H-passivated Si(001)-(2×1) with −1.5% biaxial in-plane strain, reaction GeH4(g) + H* → GeH3* + H2(g) (exchange with a surface group; the molecule's Ge atom gives one of its own H atoms to the leaving group, and takes the surface's) at a surface Si atom, 2.29 nm² supercell by transition-state theory on r2SCAN+rVV10 (remark: not checked against measurements; a lower path may exist) → log10 of the rate of crossing the barrier in s⁻¹ (from the gas at 1 Torr, per free site, 400 °C) -9.5, log10 of the rate of crossing the barrier in s⁻¹ (from the gas at 1 Torr, per free site, 600 °C) -6.1, log10 of the rate of crossing the barrier in s⁻¹ (from the gas at 1 Torr, per free site, 800 °C) -3.9, log10 of the rate of crossing the barrier in s⁻¹ (from the gas at 1 Torr, per free site, 1000 °C) -2.4
Si(001)-(2×1):H, reaction SiCl2(g) + H* → SiHCl2* (insertion in a surface bond) at a surface Ge atom next to Ge, 2.36 nm² supercell by transition-state theory on r2SCAN+rVV10 (remark: not checked against measurements) → log10 of the rate of crossing the barrier in s⁻¹ (from the gas at 1 Torr, per free site, 400 °C) 1.4, log10 of the rate of crossing the barrier in s⁻¹ (from the gas at 1 Torr, per free site, 600 °C) 1.5, log10 of the rate of crossing the barrier in s⁻¹ (from the gas at 1 Torr, per free site, 800 °C) 1.6, log10 of the rate of crossing the barrier in s⁻¹ (from the gas at 1 Torr, per free site, 1000 °C) 1.7, log10 of the rate constant of crossing the barrier in s⁻¹ (from the adsorbed state, 400 °C) 8.4, log10 of the rate constant of crossing the barrier in s⁻¹ (from the adsorbed state, 600 °C) 9.4
non-crystalline SiO<sub>2</sub> with 4.1 surface OH per nm², reaction O-SiCl3* + H2O → O-SiCl2(OH)* + HCl (co-reactant's ligand exchange; following O-H* + SiCl4 → O-SiCl3* + HCl; the grafted Si is bonded to one O of the surface), 1.45 nm² supercell by transition-state theory on ωB97M-V//r2SCAN+rVV10 (remark: r2SCAN+rVV10 missed its lab check on barriers; a higher saddle may lie on the way; one patch of a glass that a learned potential made) → log10 of the rate of crossing the barrier in s⁻¹ (from the gas at 1 Torr, per free site, 100 °C) -3.6, log10 of the rate of crossing the barrier in s⁻¹ (from the gas at 1 Torr, per free site, 200 °C) -2.7, log10 of the rate of crossing the barrier in s⁻¹ (from the gas at 1 Torr, per free site, 300 °C) -2.1, log10 of the rate of crossing the barrier in s⁻¹ (from the gas at 1 Torr, per free site, 400 °C) -1.7, log10 of the rate constant of crossing the barrier in s⁻¹ (from the adsorbed state, 100 °C) 0.0, log10 of the rate constant of crossing the barrier in s⁻¹ (from the adsorbed state, 200 °C) 2.1
Br-terminated Ge(111), reaction H2(g) + Br* → H* + HBr(g) (exchange with a surface group; the two bonds swap partners) at a surface Ge atom, 1.25 nm² supercell by transition-state theory on r2SCAN+rVV10 (remark: not checked against measurements; a higher saddle may lie on the way) → log10 of the rate of crossing the barrier in s⁻¹ (from the gas at 1 Torr, per free site, 300 °C) -14.3, log10 of the rate of crossing the barrier in s⁻¹ (from the gas at 1 Torr, per free site, 400 °C) -11.6, log10 of the rate of crossing the barrier in s⁻¹ (from the gas at 1 Torr, per free site, 500 °C) -9.5